{"compound": "Pb5SnS4Se2", "space_group": "P-3m1", "system": "(10-10) surface, 10.9 Å film", "method": "HSE", "CBM depth below vacuum [eV]": 3.81}
{"compound": "tetragonal CaWO4", "system": "(101) surface, 14.2 Å film", "method": "HLE17", "CBM depth below vacuum [eV]": 3.67}